First-principles data

| Compound | Case | Functional | Remark | Result |
|---|---|---|---|---|
| Ru(CH3NC(CH3)NCH2)(Me-amd)(CO)2 adsorbed on Ru(10-11) | Me-amd: N,N'-dimethylacetamidinate | optB88-vdW//rev-vdW-DF2 | the same calculation in rev-vdW-DF2 missed its lab check | ΔE_form, energy zero set by solid Ru and CH4, NH3, H2O and H2 gases 7.66 eV |
| one K atom on a free-standing octahedral (1T) HfSe2 monolayer missing one Se atom from the upper face and a nearest Se atom from the lower face | saddle-point geometry for through-sheet diffusion | r2SCAN+rVV10 | - | out-of-plane distance from the center plane of the sheet 0.10 Å; atoms-in-molecules (AIM) charge on K 0.79 e; shortest K-Se distance 3.10 Å; shortest K-Hf distance 3.49 Å; sheet distortion energy (E_dist) 2.08 eV |